compound; system; method; remark; ⁶⁷Zn NQCC (C_Q) [MHz]; EFG asymmetry parameter η
a-InGaZnO4 (low density, 5.53 g/cc); "Zn atom (neighbours O at 1.89, 2.16, 2.19 and 2.29 Å; H at 1.63 Å; nearest metal In at 2.92 Å; 1.63 Å from the defect) at interstitial H (charge -1; as H on metal; nearest metals Zn at 1.6 Å, In at 2.0 Å, Zn at 3.2 Å, Zn at 3.3 Å and In at 3.7 Å)"; r2SCAN; "such values missed their lab check; a learned potential made the glass; usually not the lowest form at this charge"; -25.2; 0.77